Computed values

| Crystal | Space group | Method | Density (RPA) [g/cm3] | expt. |
|---|---|---|---|---|
| hexagonal SiP₂O₇ | P6₃/m | derived from the RPA on the volume (on r2SCAN's orbitals) | 2.911 | SiP2O7 (AIII, monoclinic, P21/c): density = 3.046 g/cm³ (single crystal, X-ray density, X-ray diffraction) |
| tetragonal CuGa₂AsTe₂ | I-4m2 | derived from the RPA on the volume (on r2SCAN's orbitals) | 5.76 | - |
| MgB3O3(OH)5·5H2O | P-1 | derived from the RPA on the volume (on r2SCAN's orbitals) | 1.865 | density = 1.85 g/cm³ (kurnakovite, granular aggregate) |
| hexagonal HfCuGa | P6₃/mmc | derived from the RPA on the volume (on r2SCAN's orbitals) | 10.87 | - |
| hexagonal LaNi₂H₆ | P6/mmm | derived from the RPA on the volume (on r2SCAN's orbitals) | 5.934 | - |
| stannite Cu2CdSiTe4 | I-42m | derived from the RPA on the volume (on r2SCAN's orbitals) | 5.80 | density = 5.86 g/cm³ (stannite, 300 K, X-ray) |
| tetragonal LiBaInBi₂ | I-4m2 | derived from the RPA on the volume (on r2SCAN's orbitals) | 7.256 | - |
| tetragonal AgCuI₂ | I-42d | derived from the RPA on the volume (on r2SCAN's orbitals) | 5.711 | - |
| orthorhombic Mg₂InPN₄ | Pmn2₁ | derived from the RPA on the volume (on r2SCAN's orbitals) | 4.367 | - |
| Ba3Sc2O6 | I4/mmm | derived from the RPA on the volume (on r2SCAN's orbitals) | 5.40 | - |
| thortveitite (Sc₂Si₂O₇) | C2/m | derived from the RPA on the volume (on r2SCAN's orbitals) | 3.38 | density = 3.39 g/cm³ |
| tetragonal TcCuAl₂ | P4/mmm | derived from the RPA on the volume (on r2SCAN's orbitals) | 6.63 | - |
| monoclinic Y₂Al₃Si₂ | C2/m | derived from the RPA on the volume (on r2SCAN's orbitals) | 3.899 | - |
| PuNi3-type ThFe₃ | - | derived from the RPA on the volume (on r2SCAN's orbitals) | 9.92 | - |
| quartz-type BPO4 | P3121 | derived from the RPA on the volume (on r2SCAN's orbitals) | 3.106 | density = 3.069 g/cm³ (quartz type, X-ray density) |